Simulation summary

N on O's site with added F near the interface of amorphous SiO2 on amorphous InGaZnO4 (model 2), 3.5 Å into the amorphous InGaZnO4 from interface 1; HISS (remark: one site in one model; includes a wider rearrangement of the stack; not checked against measurements); binding energy (positive if bound) relative to a free F atom (charge +1 before and after): 5.17 eV; binding energy (positive if bound) relative to a free F atom (charge 0 before and after): 3.56 eV; binding energy (positive if bound) relative to a free F atom (charge -1 before and after): 2.19 eV; binding energy (positive if bound) relative to a free F atom (Fermi level at the CBM of amorphous InGaZnO4): 3.79 eV
•C≡Si3 center with F added close to the SiO2/4H-SiC{0001} interface of model 3, 0.9 Å into the 4H-SiC from interface 2, the C face, (000-1), of 4H-SiC against SiO2; DFT-r2SCAN (remark: one site in one model; the site was built around H, so may be tight; a lower structure may be missing; a nearby site is lower; a lower state of another sort isn't counted; not checked against measurements); binding energy (positive if bound) relative to a free F atom (charge -1 before and after): 2.55 eV